Calculated properties

compound, case, functional, remark, ¹⁷O QCC (C_Q) [MHz], quadrupolar asymmetry
InGaZnO4 (amorphous), "O atom (bonded to 1 In and 2 Ga; 3.05 Å from the defect) at an O vacancy holding two H (charge 0; as two H on metals; the missing O was bonded to 2 In and 1 Zn; nearest metals In at 2.0 Å, In at 2.4 Å, Zn at 3.2 Å, Ga at 3.3 Å and Ga at 3.6 Å)", DFT (r2SCAN), such values missed their lab check; a learned potential made the glass, 5.88, 0.25